orthorhombic ordered In0.5Al0.5P [Pmn21, orthorhombic]; WC; volume 23.1 Å³ per atom